LaMgZn₂ (P6₃/mmc, #194) by DFT-r2SCAN => unscreened plasma energy of the conduction electrons 3.31 eV, minimum unscreened plasma energy over polarizations 2.49 eV, position of the lowest plasmon resonance 12.18 eV, plasmonic figure of merit −ε′/ε″ at 633 nm 0.26, solar absorptance of an opaque sample 39 %, VLT (10 nm film) 20 %
SrPtGa3 (Cmcm) by DFT-r2SCAN => unscreened plasma energy of the conduction electrons 4.16 eV, minimum unscreened plasma energy over polarizations 3.70 eV, position of the lowest plasmon resonance 12.75 eV, plasmonic figure of merit −ε′/ε″ at 633 nm 0.31, solar absorptance of an opaque sample 38 %, VLT (10 nm film) 26 %
Mg₄ZnIn₇ (P3̄m1, #164) by DFT-r2SCAN => unscreened plasma energy of the conduction electrons 7.20 eV, minimum unscreened plasma energy over polarizations 5.10 eV, position of the lowest plasmon resonance 11.32 eV, plasmonic figure of merit −ε′/ε″ at 633 nm 1.5, solar absorptance of an opaque sample 15 %, VLT (10 nm film) 13 %
CaPt₃Si₂ (C2/m, #12) by DFT-r2SCAN => unscreened plasma energy of the conduction electrons 3.88 eV, minimum unscreened plasma energy over polarizations 2.60 eV, position of the lowest plasmon resonance 18.32 eV, plasmonic figure of merit −ε′/ε″ at 633 nm 0.40, solar absorptance of an opaque sample 40 %, VLT (10 nm film) 31 %
TaAgAl (P2₁/m, #11) by DFT-r2SCAN => unscreened plasma energy of the conduction electrons 4.38 eV, minimum unscreened plasma energy over polarizations 3.85 eV, position of the lowest plasmon resonance 15.85 eV, solar absorptance of an opaque sample 46 %, VLT (10 nm film) 19 %, energy width ΔE of the hyperbolic window 0.00 eV
Sr2Pd6SnAs (R-3m) by DFT-r2SCAN => unscreened plasma energy of the conduction electrons 3.16 eV, minimum unscreened plasma energy over polarizations 2.42 eV, position of the lowest plasmon resonance 9.92 eV, plasmonic figure of merit −ε′/ε″ at 633 nm 0.01, solar absorptance of an opaque sample 47 %, VLT (10 nm film) 30 %
Mg₃Zn₂As₄ (C2/m, #12) by DFT-r2SCAN => unscreened plasma energy of the conduction electrons 2.02 eV, minimum unscreened plasma energy over polarizations 1.55 eV, position of the lowest plasmon resonance 15.81 eV, solar absorptance of an opaque sample 66 %, VLT (10 nm film) 44 %, energy width ΔE of the hyperbolic window 0.04 eV
Mg₃PtAu₂Ga₃ (P6̄2m, #189) by DFT-r2SCAN => unscreened plasma energy of the conduction electrons 5.51 eV, minimum unscreened plasma energy over polarizations 5.45 eV, position of the lowest plasmon resonance 12.80 eV, plasmonic figure of merit −ε′/ε″ at 633 nm 1.1, solar absorptance of an opaque sample 28 %, VLT (10 nm film) 28 %
ZrTiW₄ (F4̄3m, #216) by DFT-r2SCAN => unscreened plasma energy of the conduction electrons 4.57 eV, position of the lowest plasmon resonance 20.62 eV, solar absorptance of an opaque sample 41 %, VLT (10 nm film) 13 %, average interband ε₂ between 800 and 2500 nm 30
ScPtGa₅ (P4/mmm, #123) by DFT-r2SCAN => unscreened plasma energy of the conduction electrons 5.96 eV, minimum unscreened plasma energy over polarizations 4.12 eV, position of the lowest plasmon resonance 14.77 eV, solar absorptance of an opaque sample 36 %, VLT (10 nm film) 17 %, energy width ΔE of the hyperbolic window 0.00 eV
BaMg2Cu (Cmcm) by DFT-r2SCAN => unscreened plasma energy of the conduction electrons 3.62 eV, minimum unscreened plasma energy over polarizations 2.61 eV, position of the lowest plasmon resonance 8.92 eV, plasmonic figure of merit −ε′/ε″ at 633 nm 0.20, solar absorptance of an opaque sample 35 %, VLT (10 nm film) 24 %
LaCu₂SnSb (P4/nmm, #129) by DFT-r2SCAN => unscreened plasma energy of the conduction electrons 2.87 eV, minimum unscreened plasma energy over polarizations 1.22 eV, position of the lowest plasmon resonance 13.49 eV, solar absorptance of an opaque sample 44 %, VLT (10 nm film) 21 %, energy width ΔE of the hyperbolic window 0.18 eV
Ca₂Pd₅Au₅ (Pmmm, #47) by DFT-r2SCAN => unscreened plasma energy of the conduction electrons 4.50 eV, minimum unscreened plasma energy over polarizations 3.73 eV, position of the lowest plasmon resonance 6.91 eV, plasmonic figure of merit −ε′/ε″ at 633 nm 0.30, solar absorptance of an opaque sample 40 %, VLT (10 nm film) 26 %
SrYAg₁₀ (Pmmm, #47) by DFT-r2SCAN => unscreened plasma energy of the conduction electrons 5.27 eV, minimum unscreened plasma energy over polarizations 4.12 eV, position of the lowest plasmon resonance 7.73 eV, plasmonic figure of merit −ε′/ε″ at 633 nm 1.9, solar absorptance of an opaque sample 23 %, VLT (10 nm film) 49 %
MgTaN₂ (I4₁/amd, #141) by DFT-r2SCAN => unscreened plasma energy of the conduction electrons 5.56 eV, minimum unscreened plasma energy over polarizations 2.89 eV, position of the lowest plasmon resonance 2.40 eV, width of the transparency window above the plasmon 0.15 eV, solar absorptance of an opaque sample 43 %, VLT (10 nm film) 70 %
Au₁₄ZnIn (P4/mmm, #123) by DFT-r2SCAN => unscreened plasma energy of the conduction electrons 7.51 eV, minimum unscreened plasma energy over polarizations 7.35 eV, plasmonic figure of merit −ε′/ε″ at 633 nm 3.8, solar absorptance of an opaque sample 20 %, VLT (10 nm film) 56 %, energy width ΔE of the hyperbolic window 0.00 eV